Calculated properties

Within r2SCAN molecular dynamics, the recoil ejection of Fe from the surface of clean Fe(100) surface (kick along the outward normal to the Fe atom, which has 9 Fe-Fe bonds to the surface and is outermost, 0.65 nm² cell at 0 K) (remark: this method missed its lab check on differences between elements' cohesive energies; from the kinematics of one elastic head-on hit from behind, so not a sputtering threshold) is found to have a lowest helium ion kinetic energy that can impart the threshold recoil of 22.6 eV, a lowest neon ion kinetic energy that can impart the threshold recoil of 7.23 eV, a lowest argon ion kinetic energy that can impart the threshold recoil of 5.80 eV, a lowest krypton ion kinetic energy that can impart the threshold recoil of 5.88 eV, a lowest xenon ion kinetic energy that can impart the threshold recoil of 6.74 eV and an electron energy at which the maximum energy transfer T$_{max}$ equals the threshold recoil energy of 128 keV.
Within r2SCAN molecular dynamics, the recoil ejection of Ni from the surface of bare NiSi(010), in the setting Pnma, whose b is the shortest axis (kick along the outward normal to the Ni atom, which has 3 Ni-Ni and 4 Ni-Si bonds to the surface and lies 0.03 Å below the highest atom, 1.13 nm² cell at 0 K) (remark: not checked against measurements; from the kinematics of one elastic head-on hit from behind, so not a sputtering threshold) is found to have a lowest helium ion kinetic energy that can impart the threshold recoil of 31.1 eV, a lowest neon ion kinetic energy that can impart the threshold recoil of 9.77 eV, a lowest argon ion kinetic energy that can impart the threshold recoil of 7.72 eV, a lowest krypton ion kinetic energy that can impart the threshold recoil of 7.68 eV, a lowest xenon ion kinetic energy that can impart the threshold recoil of 8.71 eV and an electron energy at which the maximum energy transfer T$_{max}$ equals the threshold recoil energy of 171 keV.
The recoil ejection of O from the surface of aluminum (110) (clean starting surface, added oxygen coverage 6.7 nm⁻²) (kick along the outward normal to the O atom, which has 2 O-Al bonds to the surface and is outermost, 0.90 nm² cell at 0 K) was studied in r2SCAN molecular dynamics (remark: this method missed its lab check on differences between elements' cohesive energies; from the kinematics of one elastic head-on hit from behind, so not a sputtering threshold), where its lowest helium ion kinetic energy that can impart the threshold recoil equals 16.1 eV, its lowest neon ion kinetic energy that can impart the threshold recoil equals 10.4 eV, its lowest argon ion kinetic energy that can impart the threshold recoil equals 12.6 eV, its lowest krypton ion kinetic energy that can impart the threshold recoil equals 19.1 eV, its lowest xenon ion kinetic energy that can impart the threshold recoil equals 26.6 eV and its electron energy at which the maximum energy transfer T$_{max}$ equals the threshold recoil energy equals 70.2 keV.
Within r2SCAN molecular dynamics, the recoil ejection of Cl from the surface of hydroxylated monoclinic HfO2(001), with 7.6 bridging OH per nm², then modified (OH replaced by Cl: 0.9 per nm²) (kick along the outward normal to the Cl atom, which has 2 Cl-Hf bonds to the surface and is outermost, 1.06 nm² cell at 0 K) (remark: not checked against measurements; it probably comes clear as an ion, and the cost of making it neutral is counted; from the kinematics of one elastic head-on hit from behind, so not a sputtering threshold) is found to have a lowest helium ion kinetic energy that can impart the threshold recoil of 17.7 eV, a lowest neon ion kinetic energy that can impart the threshold recoil of 6.99 eV, a lowest argon ion kinetic energy that can impart the threshold recoil of 6.49 eV, a lowest krypton ion kinetic energy that can impart the threshold recoil of 7.73 eV, a lowest xenon ion kinetic energy that can impart the threshold recoil of 9.65 eV and an electron energy at which the maximum energy transfer T$_{max}$ equals the threshold recoil energy of 95.5 keV.
The recoil ejection of H from the surface of Si(100)-(2×1), with one H on each dimer atom, then modified (added HCl: 3.4 per nm²) (kick along the outward normal to the H atom, which has 1 H-Si bond to the surface and lies 2.10 Å below the highest atom, 1.18 nm² cell at 0 K) was studied in r2SCAN molecular dynamics (remark: this method missed its lab check on differences between elements' cohesive energies; from the kinematics of one elastic head-on hit from behind, so not a sputtering threshold), where its lowest helium ion kinetic energy that can impart the threshold recoil equals 5.62 eV, its lowest neon ion kinetic energy that can impart the threshold recoil equals 19.9 eV, its lowest argon ion kinetic energy that can impart the threshold recoil equals 37.6 eV, its lowest krypton ion kinetic energy that can impart the threshold recoil equals 76.9 eV, its lowest xenon ion kinetic energy that can impart the threshold recoil equals 120 eV and its electron energy at which the maximum energy transfer T$_{max}$ equals the threshold recoil energy equals 1.66 keV.
Within r2SCAN molecular dynamics, the recoil ejection of Cl from the surface of initially clean Ge(100)-p(2×2) (asymmetric dimers) with 6.3 Cl/nm² added (kick along the outward normal to the Cl atom, which has 1 Cl-Ge bond to the surface and is outermost, 1.28 nm² cell at 0 K) (remark: this method missed its lab check on differences between elements' cohesive energies; from the kinematics of one elastic head-on hit from behind, so not a sputtering threshold) is found to have a lowest helium ion kinetic energy that can impart the threshold recoil of 10.8 eV, a lowest neon ion kinetic energy that can impart the threshold recoil of 4.24 eV, a lowest argon ion kinetic energy that can impart the threshold recoil of 3.94 eV, a lowest krypton ion kinetic energy that can impart the threshold recoil of 4.69 eV, a lowest xenon ion kinetic energy that can impart the threshold recoil of 5.86 eV and an electron energy at which the maximum energy transfer T$_{max}$ equals the threshold recoil energy of 59.8 keV.
Within r2SCAN molecular dynamics, the recoil ejection of Cl from the surface of ruthenium (0001) (clean starting surface, added chlorine coverage 15.9 nm⁻²) (kick along the outward normal to the Cl atom, which has 1 Cl-Ru bond to the surface and is outermost, 0.76 nm² cell at 0 K) (remark: this method missed its lab check on differences between elements' cohesive energies; may be off, as the trajectory didn't conserve energy well; from the kinematics of one elastic head-on hit from behind, so not a sputtering threshold) is found to have a lowest helium ion kinetic energy that can impart the threshold recoil of 9.34 eV, a lowest neon ion kinetic energy that can impart the threshold recoil of 3.68 eV, a lowest argon ion kinetic energy that can impart the threshold recoil of 3.42 eV, a lowest krypton ion kinetic energy that can impart the threshold recoil of 4.07 eV, a lowest xenon ion kinetic energy that can impart the threshold recoil of 5.09 eV and an electron energy at which the maximum energy transfer T$_{max}$ equals the threshold recoil energy of 52.3 keV.
The recoil ejection of F from the surface of OH-bearing amorphous Al$_{2}$O$_{3}$ in reconstructed form, with HF added at 0.9 per nm² (kick along the outward normal to the F atom, which has 1 F-Al bond to the surface and lies 0.72 Å below the highest atom, 1.11 nm² cell at 0 K) was studied in r2SCAN molecular dynamics (remark: not checked against measurements; the fragment may still share charge with the slab where its flight was stopped; a learned potential made the glass; from the kinematics of one elastic head-on hit from behind, so not a sputtering threshold), where its lowest helium ion kinetic energy that can impart the threshold recoil equals 14.8 eV, its lowest neon ion kinetic energy that can impart the threshold recoil equals 8.55 eV, its lowest argon ion kinetic energy that can impart the threshold recoil equals 9.77 eV, its lowest krypton ion kinetic energy that can impart the threshold recoil equals 14.2 eV, its lowest xenon ion kinetic energy that can impart the threshold recoil equals 19.3 eV and its electron energy at which the maximum energy transfer T$_{max}$ equals the threshold recoil energy equals 69.2 keV.
Within r2SCAN molecular dynamics, the recoil ejection of F from the surface of tungsten (110) (clean starting surface, added fluorine coverage 4.7 nm⁻²) (kick along the outward normal to the F atom, which has 3 F-W bonds to the surface and lies 0.12 Å below the highest atom, 0.85 nm² cell at 0 K) (remark: this method missed its lab check on differences between elements' cohesive energies; from the kinematics of one elastic head-on hit from behind, so not a sputtering threshold) is found to have a lowest helium ion kinetic energy that can impart the threshold recoil of 9.18 eV, a lowest neon ion kinetic energy that can impart the threshold recoil of 5.28 eV, a lowest argon ion kinetic energy that can impart the threshold recoil of 6.04 eV, a lowest krypton ion kinetic energy that can impart the threshold recoil of 8.76 eV, a lowest xenon ion kinetic energy that can impart the threshold recoil of 12.0 eV and an electron energy at which the maximum energy transfer T$_{max}$ equals the threshold recoil energy of 43.8 keV.
The recoil ejection of O from the surface of fluorinated rutile GeO2(110), with 5.6 terminal F and 5.6 bridging F per nm² (kick along the outward normal to the O atom, which has 3 O-Ge bonds to the surface and lies 1.85 Å below the highest atom, 1.07 nm² cell at 0 K) was studied in r2SCAN molecular dynamics (remark: not checked against measurements; from the kinematics of one elastic head-on hit from behind, so not a sputtering threshold), where its lowest helium ion kinetic energy that can impart the threshold recoil equals 17.1 eV, its lowest neon ion kinetic energy that can impart the threshold recoil equals 11.1 eV, its lowest argon ion kinetic energy that can impart the threshold recoil equals 13.4 eV, its lowest krypton ion kinetic energy that can impart the threshold recoil equals 20.4 eV, its lowest xenon ion kinetic energy that can impart the threshold recoil equals 28.3 eV and its electron energy at which the maximum energy transfer T$_{max}$ equals the threshold recoil energy equals 74.5 keV.
The recoil ejection of Zn from the surface of bare wurtzite ZnO(10-10) (kick along the outward normal to the Zn atom, which has 4 Zn-O bonds to the surface and lies 0.84 Å below the highest atom, 1.34 nm² cell at 0 K) was studied in r2SCAN molecular dynamics (remark: not checked against measurements; it passes close to another atom; a weaker kick sends it skimming sideways, and might free it in the end; from the kinematics of one elastic head-on hit from behind, so not a sputtering threshold), where its lowest helium ion kinetic energy that can impart the threshold recoil equals 64.2 eV, its lowest neon ion kinetic energy that can impart the threshold recoil equals 19.4 eV, its lowest argon ion kinetic energy that can impart the threshold recoil equals 14.8 eV, its lowest krypton ion kinetic energy that can impart the threshold recoil equals 14.2 eV, its lowest xenon ion kinetic energy that can impart the threshold recoil equals 15.7 eV and its electron energy at which the maximum energy transfer T$_{max}$ equals the threshold recoil energy equals 317 keV.
Within r2SCAN molecular dynamics, the recoil ejection of O from the surface of clean β-Ga$_{2}$O$_{3}$ (010) surface after reconstruction (kick 50° from the outward normal at a random open azimuth to the O atom, which has 2 O-Ga bonds to the surface and is outermost, 1.37 nm² cell at 0 K) (remark: not checked against measurements; a weaker kick sends it skimming sideways, and might free it in the end; from the kinematics of one elastic head-on hit from behind, so not a sputtering threshold) is found to have a lowest helium ion kinetic energy that can impart the threshold recoil of 14.3 eV, a lowest neon ion kinetic energy that can impart the threshold recoil of 9.31 eV, a lowest argon ion kinetic energy that can impart the threshold recoil of 11.2 eV, a lowest krypton ion kinetic energy that can impart the threshold recoil of 17.1 eV, a lowest xenon ion kinetic energy that can impart the threshold recoil of 23.7 eV and an electron energy at which the maximum energy transfer T$_{max}$ equals the threshold recoil energy of 63.1 keV.